Computed values

ScPS4, ultrathin sheet by N12-SX → calculated largest energy gap near the Fermi level 3.122 eV, calculated E_LUMO − E_HOMO 3.122 eV
FeIrO4 (I41md), Mn substituting for Fe, 1 in 4 by r2SCAN+rVV10 (remark: doubtful: the cells may be in different spin or electronic states, so their differences needn't come from the stated change) → net magnetic moment of the simulation cell (spin only) 3.39 μB
Au7AgIn2Sb2 (I4/mmm, No. 139), Bi-for-Sb substitution, 1/4 substitution by SOGGA11 → N(E) within ~0.4 eV of E_F 0.392 states/eV per atom
Sr2YCu3O6 (P4/mmm, No. 123) by MACE-MPA-0 (machine-learned potential) → mean atomic volume 14.3 Å3/atom
Ca2ScPt7P3 (I-4m2) by optB88-vdW → N(E) within ~0.4 eV of E_F 0.327 states/eV per atom
Bi2Sb2S3Te3 (P2/m, No. 10), ultrathin sheet, 1L nanosheet by TASK → ionization potential (IP) 5.07 eV
InGa2AlSb4 (P-42m, No. 111), Hg-for-Ga substitution, 1/8 substitution by BEEF-vdW (remark: doubtful: it includes the strain energy of another functional's geometry) → energy of substitution 1.04 eV
Hf3WC4 (C2/m, No. 12), (010) surface, film 6.4 angstroms in thickness by r2SCAN → average nearest-neighbor distance 2.104 Å, film thickness (nucleus to nucleus) 4.766 Å, minimum nearest-neighbour distance 2.019 Å
hexagonal ZrO (P-62m, No. 189), Rh-for-Zr substitution (6-fold site), 1/18 substitution by r2SCAN → energy of substitution 5.17 eV
Ga8SiGe3O4 (C2, No. 5) by r2SCAN → N(E) within ~0.4 eV of E_F 0.097 states/eV per atom, Ga2SiO–Ga2GeO mixing energy (I-42d endmembers as reference) 0.265 meV/atom
FeRh2Sn (I4/mmm) by HSE06 (remark: doubtful: it includes the strain energy of another functional's geometry) → formation energy -0.64 eV/atom
ScZr3Ru4 (R-3m), (10-10) surface, 6.6 Å film by r2SCAN+SOC (remark: doubtful: it includes the strain energy of another functional's geometry) → surface energy γ 2.54 J m-2